{"compound": "TaWB2", "space_group": "Pm", "method": "MS-PBEl", "remark": "doubtful: it includes the strain energy of another functional's geometry", "mixing enthalpy with respect to Cmcm WB and Cmcm TaB [meV atom⁻¹]": -16.72}